We ran DLPNO-CCSD(T)/CBS//B3LYP-D4 plus ωB97M-V/SMD solvation on HF-mediated Si–N bond cleavage in the Si(NH2)2(OH)-NHSiH3 cluster model of SiN_x in water (1 extra explicit H2O, etchant concentration 1 mol/L, stepwise via adduct) (remark: this method missed its lab check; the change with temperature is unreliable; probably overstates the barrier, as another protonated group would leave first; ωB97M-V's Si-N barriers are far below those from measured etch rates) and found that its per-bond log10 TST rate (rate in s⁻¹) for 1 M etchant at T = 80 °C is 1.1.
When the aqueous cleavage of the Si-N bond of Si(NH2)3-NH2 (a cluster model of silicon nitride) by acid hydrolysis with H3O⁺ (1 further explicit water, etchant at 1 mol/L, associative path) is calculated with ωB97M-V/C-PCM//B3LYP-D4 (remark: this method missed its lab check; the change with temperature is unreliable; with so few waters the barrier may be far off; ωB97M-V's Si-N barriers are far below those from measured etch rates), the per-bond log10 TST rate (rate in s⁻¹) for 1 M etchant at T = 80 °C is 8.0 and the per-bond log10 TST rate (rate in s⁻¹) for 1 M etchant at T = 160 °C is 8.6.
When aqueous-phase scission of the scandium–oxygen bond in ScF2(H2O)-OSc(OH)2(H2O) (a molecular model for Sc2O3) by HF (3 additional explicit waters, etchant concentration 1 mol/L, via initial coordination of the entering group to the metal) is calculated with ωB97M-V/C-PCM//B3LYP-D4 (remark: this method missed its lab check; the change with temperature is unreliable; the metal has fewer neighbors than in many solids, so may react far more easily than its film; the metal may hold too few waters; ωB97M-V's barriers on metals are below measured ones; forms with a further bridge, which can be much lower, were left out), the per-bond log10 TST rate (rate in s⁻¹) for 1 M etchant at T = 80 °C is 5.4.
We ran LC-ωPBE-D3(BJ)/SMD//B3LYP-D4 on the aqueous cleavage of the Sn-O bond of Sn(OH)3-OGa(OH)2(H2O) (a cluster model of an oxide of In, Ga, Zn or Sn, such as IGZO or ITO) by oxalic acid (3 further explicit waters, etchant at 1 mol/L, a path on which the metal first binds the new group) (remark: this method missed its lab check; the change with temperature is unreliable; rough, as its top isn't a saddle; the metal has fewer neighbors than in many solids, so may react far more easily than its film; the metal may hold too few waters; ωB97M-V's barriers on metals are below measured ones; forms with a further bridge, which can be much lower, were left out) and found that its per-bond log10 TST rate (rate in s⁻¹) for 1 M etchant at T = 80 °C is 4.6.
We ran ωB97M-V/C-PCM//B3LYP-D4 on aqueous-phase scission of the germanium–oxygen bond in Ge(OH)-OGeOH (a molecular model for GeO) by HF (with 3 extra explicit water molecules and 1 M etchant, via an associative route) (remark: this method missed its lab check; the change with temperature is unreliable; rough, as its top isn't a saddle) and found that its per-bond log10 TST rate (rate in s⁻¹) for 1 M etchant at T = 80 °C is 7.1.
We ran r2SCAN-D4/SMD//B3LYP-D4 on the rupture of the Si–N linkage of Si(NHSiH3)2(OH)-NHSiH3, a molecular model of silicon nitride, by F⁻ together with NH4⁺ in aqueous medium (associative route in 1 M pre-associated etchant with 3 extra explicit solvent waters) (remark: this method missed its lab check; the change with temperature is unreliable; ωB97M-V's Si-N barriers are far below those from measured etch rates) and found that its log10 k (Eyring, per bond, k in s⁻¹, 80 °C, 1 M preassociated etchant) is 4.9.
We ran r2SCAN-D4/SMD//B3LYP-D4 on Ta-O bond breaking by H2O in the water-solvated TaO(OH)2-OTaO(OH)2 cluster model of Ta2O5 (hydrolyzed in pure water, 6 more waters included explicitly) (remark: this method missed its lab check; the change with temperature is unreliable; the metal has fewer neighbors than in many solids, so may react far more easily than its film; the metal may hold too few waters; ωB97M-V's barriers on metals are below measured ones; forms with a further bridge, which can be much lower, were left out) and found that its log10 of the reaction rate per bond in 1/s from the Eyring equation for pure water at 80 °C is 2.9 and its log10 of the reaction rate per bond in 1/s from the Eyring equation for pure water at 160 °C is 4.7.
We ran ωB97M-V/C-PCM//B3LYP-D4 on the reaction Ge(GeH3)(OH)F-GeH3 + OH⁻ (Ge-Ge cleavage, aqueous, Ge cluster model) (with 3 extra explicit water molecules and 1 M etchant, via an associative route) (remark: this method missed its lab check; the change with temperature is unreliable; ωB97M-V's barriers for Ge and SiGe are far above those from measured etch rates) and found that its per-bond log10 TST rate (rate in s⁻¹) for 1 M etchant at T = 80 °C is 2.9.
When the Ge(GeH3)(OH)2-GeH3 + HF reaction in water (Ge-Ge cleavage, Ge cluster model) (no added explicit water, 1 mol L⁻¹ etchant, direct reaction path bypassing any adduct) is calculated with ωB97M-V/C-PCM//B3LYP-D4 (remark: this method missed its lab check; the change with temperature is unreliable; ωB97M-V's barriers for Ge and SiGe are far above those from measured etch rates), the per-bond log10 TST rate (rate in s⁻¹) for 1 M etchant at T = 80 °C is -15.2.
We ran LC-ωPBE-D3(BJ)/SMD//B3LYP-D4 on the aqueous cleavage of the Ti-O bond of TiF3-OTi(OH)3 (a cluster model of TiO2) by HCl (3 further explicit waters, etchant at 1 mol/L, its parts already together, a path on which the metal first binds the new group) (remark: this method missed its lab check; the change with temperature is unreliable; the metal has fewer neighbors than in many solids, so may react far more easily than its film; the metal may hold too few waters; ωB97M-V's barriers on metals are below measured ones; forms with a further bridge, which can be much lower, were left out) and found that its log10 k (Eyring, per bond, k in s⁻¹, 80 °C, 1 M preassociated etchant) is 3.5.
We ran ωB97M-V/C-PCM//B3LYP-D4 on the etch reaction of GeH(GeH3)(OH)-GeH3 with N(CH3)4⁺/OH⁻ (germanium cluster model, Ge-Ge bond breaking, aqueous) (associative route in 1 M pre-associated etchant with 3 extra explicit solvent waters) (remark: this method missed its lab check; the change with temperature is unreliable; ωB97M-V's barriers for Ge and SiGe are far above those from measured etch rates) and found that its log10 k (Eyring, per bond, k in s⁻¹, 80 °C, 1 M preassociated etchant) is 3.5.
When the SiH3-SnH3 + CH3C(O)OOH reaction in water (Si-Sn bond oxidation, cluster model of SiGeSn) (multistep oxidation in 1 M etchant with 3 extra explicit solvent waters) is calculated with r2SCAN-D4/SMD//B3LYP-D4 (remark: this method missed its lab check; the change with temperature is unreliable), the per-bond log10 TST rate (rate in s⁻¹) for 1 M etchant at T = 80 °C is -0.8.
When solution-phase oxidation of the Ge-Ge linkage of Ge(OH)3-GeH3 (a molecular cluster representing germanium) by H2O2 together with F⁻ in water (stepwise oxidation by 1 molar preassociated etchant with 3 added explicit waters) is calculated with LC-ωPBE-D3(BJ)/SMD//B3LYP-D4 (remark: this method missed its lab check; the change with temperature is unreliable; ωB97M-V's barriers for Ge and SiGe are far above those from measured etch rates), the log10 k (Eyring, per bond, k in s⁻¹, 80 °C, 1 M preassociated etchant) is -10.0.
We ran DLPNO-CCSD(T)/CBS//B3LYP-D4 plus ωB97M-V/SMD solvation on the aqueous oxidation of the Si-B bond of SiH2(OH)-BH3⁻ (a cluster model of boron-doped silicon) by ClO⁻ (concerted oxidation with 3 additional explicit waters, etchant concentration 1 mol L⁻¹) (remark: this method missed its lab check; the change with temperature is unreliable; continuum solvation is poor at so high a charge; only the oxidant's O transfer was searched, and its Cl transfer may be much faster) and found that its per-bond log10 TST rate (rate in s⁻¹) for 1 M etchant at T = 80 °C is -0.5.
When cleavage of the Si-N bond of Si(NHSiH3)2F-NHSiH3, a cluster model of Si3N4, by ethanoic acid in aqueous solution (with 3 extra explicit water molecules and 1 M etchant, via an associative route) is calculated with ωB97M-V/C-PCM//B3LYP-D4 (remark: this method missed its lab check; the change with temperature is unreliable; ωB97M-V's Si-N barriers are far below those from measured etch rates), the per-bond log10 TST rate (rate in s⁻¹) for 1 M etchant at T = 80 °C is 2.1.
When the aqueous cleavage of the Si-O bond of Si(OH)3-OTi(OH)3 (a cluster model of a silicate of Ti) by HF2⁻ (3 further explicit waters, etchant at 1 mol/L, associative path) is calculated with PBE0-D3(BJ)/SMD//B3LYP-D4 (remark: this method missed its lab check; the change with temperature is unreliable; the metal has fewer neighbors than in many solids, so may react far more easily than its film; the metal may hold too few waters; forms with a further bridge, which can be much lower, were left out), the per-bond log10 TST rate (rate in s⁻¹) for 1 M etchant at T = 80 °C is 5.1.
When H3PO4-mediated Si–N bond cleavage in the Si(OH)3-NHSiH3 cluster model of SiN_x in water (with 2 extra explicit water molecules and 1 M etchant, via an associative route) is calculated with PBE0-D3(BJ)/SMD//B3LYP-D4 (remark: this method missed its lab check; the change with temperature is unreliable; ωB97M-V's Si-N barriers are far below those from measured etch rates), the per-bond log10 TST rate (rate in s⁻¹) for 1 M etchant at T = 80 °C is 6.0 and the per-bond log10 TST rate (rate in s⁻¹) for 1 M etchant at T = 160 °C is 5.4.
When the cleavage of the Si–Si bond in the Si cluster model SiH(SiH3)2-SiH3 by aqueous HF2⁻ (no added explicit water, 1 mol L⁻¹ etchant, direct reaction path bypassing any adduct) is calculated with PBE0-D3(BJ)/SMD//B3LYP-D4 (remark: this method missed its lab check; the change with temperature is unreliable; B3LYP-D4 and ωB97M-V disagree, so the saddle may be misplaced; a lower path may exist; with so few waters the barrier may be far off), the per-bond log10 TST rate (rate in s⁻¹) for 1 M etchant at T = 80 °C is -1.7.
We ran ωB97M-V/C-PCM//B3LYP-D4 on the aqueous cleavage of the Si-O bond of Si(C(CH3)3)(OH)2-OSiH3 (a cluster model of a low-k film or a silane's monolayer) by HF2⁻ (with 3 extra explicit water molecules and 1 M etchant, via an associative route) (remark: this method missed its lab check; the change with temperature is unreliable) and found that its per-bond log10 TST rate (rate in s⁻¹) for 1 M etchant at T = 80 °C is 0.8.
When the rupture of the Si–N linkage of SiF3–N(SiH3)2 (a molecular model of silicon nitride) on reaction with the F⁻ ion in water (no explicit water beyond the model, etchant concentration 1 mol·L⁻¹, associative mechanism) is calculated with PBE0-D3(BJ)/SMD//B3LYP-D4 (remark: this method missed its lab check; the change with temperature is unreliable; rough, as its top isn't a saddle; with so few waters the barrier may be far off; ωB97M-V's Si-N barriers are far below those from measured etch rates), the per-bond log10 TST rate (rate in s⁻¹) for 1 M etchant at T = 80 °C is -10.8.
We ran ωB97M-V/C-PCM//B3LYP-D4 on the Ti(OH)3-OTi(OH)3 + HF2⁻ + NH4⁺ reaction (aqueous, Ti-O cleavage, TiO2 cluster model) (3 additional explicit water molecules, 1 M preassociated etchant, incoming ligand binds to the metal first) (remark: this method missed its lab check; the change with temperature is unreliable; B3LYP-D4 and ωB97M-V disagree, so the saddle may be misplaced; the metal has fewer neighbors than in many solids, so may react far more easily than its film; the metal may hold too few waters; ωB97M-V's barriers on metals are below measured ones; forms with a further bridge, which can be much lower, were left out) and found that its log10 k (Eyring, per bond, k in s⁻¹, 80 °C, 1 M preassociated etchant) is 1.9.
When aqueous-phase scission of the germanium–silicon bond in Ge(SiH3)(OH)F-SiH3 (a molecular model for SiGe) by the F⁻ ion (with 3 extra explicit water molecules and 1 M etchant, via an associative route) is calculated with LC-ωPBE-D3(BJ)/SMD//B3LYP-D4 (remark: this method missed its lab check; the change with temperature is unreliable; B3LYP-D4 and ωB97M-V disagree, so the saddle may be misplaced; ωB97M-V's barriers for Ge and SiGe are far above those from measured etch rates), the per-bond log10 TST rate (rate in s⁻¹) for 1 M etchant at T = 80 °C is -10.6.
We ran r2SCAN-D4/SMD//B3LYP-D4 on the aqueous oxidation of the Si-Si bond of SiH(OH)2-SiH3 (a silicon cluster model) by H2O2 with F⁻ (stepwise oxidation by 1 molar preassociated etchant with 3 added explicit waters) (remark: this method missed its lab check; the change with temperature is unreliable) and found that its log10 k (Eyring, per bond, k in s⁻¹, 80 °C, 1 M preassociated etchant) is 4.4.
When the aqueous cleavage of the Si-N bond of Si(NH2)3-N(CH3)SiH3 (a cluster model of SiCN) by water (3 further explicit waters, in pure water, associative path) is calculated with PBE0-D3(BJ)/SMD//B3LYP-D4 (remark: this method missed its lab check; the change with temperature is unreliable; ωB97M-V's Si-N barriers are far below those from measured etch rates), the log10 of the reaction rate per bond in 1/s from the Eyring equation for pure water at 80 °C is 0.0.
We ran LC-ωPBE-D3(BJ)/SMD//B3LYP-D4 on breaking of the Si–O bond (Si(OH)2-O in ring Si(OH)2O(SiH2O)4, cluster model of SiO2) by the HF2⁻ anion in aqueous solution (with 3 extra explicit water molecules and 1 M etchant, via an associative route) (remark: this method missed its lab check; the change with temperature is unreliable; rough, as its top isn't a saddle) and found that its per-bond log10 TST rate (rate in s⁻¹) for 1 M etchant at T = 80 °C is 4.5.
When aqueous-phase scission of the silicon–oxygen bond in SiF3-OSi(OH)3 (a molecular model for SiO2) by the F⁻ ion (with 4 extra explicit water molecules and 1 M etchant, via an associative route) is calculated with PBE0-D3(BJ)/SMD//B3LYP-D4 (remark: this method missed its lab check; the change with temperature is unreliable), the per-bond log10 TST rate (rate in s⁻¹) for 1 M etchant at T = 80 °C is 6.0.
We ran LC-ωPBE-D3(BJ)/SMD//B3LYP-D4 on Si–O bond cleavage in SiF3-OTi(OH)3 (titanium silicate cluster model) by HF in aqueous solution (with 3 extra explicit water molecules and 1 M etchant, via an associative route) (remark: this method missed its lab check; the change with temperature is unreliable; the metal has fewer neighbors than in many solids, so may react far more easily than its film; the metal may hold too few waters; forms with a further bridge, which can be much lower, were left out) and found that its per-bond log10 TST rate (rate in s⁻¹) for 1 M etchant at T = 80 °C is 6.8.
We ran ωB97M-V/C-PCM//B3LYP-D4 on Si–O bond cleavage in Si(OH)3-OH via acid hydrolysis with H3O⁺ in water (no explicit water beyond the model, etchant concentration 1 mol·L⁻¹, associative mechanism) (remark: this method missed its lab check; the change with temperature is unreliable; with so few waters the barrier may be far off) and found that its per-bond log10 TST rate (rate in s⁻¹) for 1 M etchant at T = 80 °C is 7.2 and its per-bond log10 TST rate (rate in s⁻¹) for 1 M etchant at T = 160 °C is 8.1.
We ran PBE0-D3(BJ)/SMD//B3LYP-D4 on the aqueous cleavage of the In-O bond of In(OH)2(H2O)-OSi(OH)3 (a cluster model of a silicate of In) by H3PO4 (3 further explicit waters, etchant at 1 mol/L, a path on which the metal first binds the new group) (remark: this method missed its lab check; the change with temperature is unreliable; the metal has fewer neighbors than in many solids, so may react far more easily than its film; the metal may hold too few waters; ωB97M-V's barriers on metals are below measured ones; forms with a further bridge, which can be much lower, were left out) and found that its per-bond log10 TST rate (rate in s⁻¹) for 1 M etchant at T = 80 °C is 5.1 and its per-bond log10 TST rate (rate in s⁻¹) for 1 M etchant at T = 160 °C is 6.7.
When the aqueous oxidation of the Si-H bond of SiH2(CH3)-H (a cluster model of hydrogen-rich SiC or SiCO) by HO2⁻ (multistep oxidation in 1 M etchant with 3 extra explicit solvent waters) is calculated with r2SCAN-D4/SMD//B3LYP-D4 (remark: this method missed its lab check; the change with temperature is unreliable), the per-bond log10 TST rate (rate in s⁻¹) for 1 M etchant at T = 80 °C is 5.0.
We ran DLPNO-CCSD(T)/CBS//B3LYP-D4 plus ωB97M-V/SMD solvation on the wet-etch step in which OH⁻ breaks the Si-O bond of Si(OH)3-OH in water (with 2 extra explicit water molecules and 1 M etchant, via an associative route) (remark: this method missed its lab check; the change with temperature is unreliable) and found that its per-bond log10 TST rate (rate in s⁻¹) for 1 M etchant at T = 80 °C is 5.6.
We ran ωB97M-V/C-PCM//B3LYP-D4 on Hf–O bond cleavage in the hafnium silicate cluster model Hf(OSiH3)2(OH)–OSiH3 by aqueous H2O2 with the reagent's O–O bond left intact (3 additional explicit waters, etchant concentration 1 mol/L, via initial coordination of the entering group to the metal) (remark: this method missed its lab check; the change with temperature is unreliable; the metal has fewer neighbors than in many solids, so may react far more easily than its film; the metal may hold too few waters; ωB97M-V's barriers on metals are below measured ones; forms with a further bridge, which can be much lower, were left out) and found that its per-bond log10 TST rate (rate in s⁻¹) for 1 M etchant at T = 80 °C is 2.6.